Computed values

Compound & Symmetry & System & Theory & Calculated E$_{g}$ (direct) [eV] & expt. \\
\hline
4H-SiC & - & - & GW (G0W0 from PBEsol) & 4.284 & SiC (3C, F-43m): smallest direct gap = 6.0 eV (298 K) \\
ZnTlScO4 & R3m & - & PBE & 1.018 & - \\
ordered Cs$_{2}$Na$_{0.5}$Li$_{0.5}$SbCl$_{6}$ & I4/mmm & -3% uniaxial deformation along [001] & HSE06@PBE & 1.841 & - \\
MoSSe & P6$_{3}$mc & - & LDA & 1.593 & - \\
SnPtS$_{2}$Se$_{2}$ & P2/m & - & HSE06@PBE & 1.077 & - \\
BiSbS$_{3}$ & - & ultrathin sheet, isotropic in-plane strain of +0.8% & LDA & 1.130 & - \\
zincblende GaP & F$\bar{4}$3m & - & PBE0 & 3.072 & smallest direct gap = 2.74 eV (approximate) \\
Sr2Ge2As3Cl3 & Cm & on the lattice of Sr2Sn2As3Cl3 & optB88-vdW & 0.360 & - \\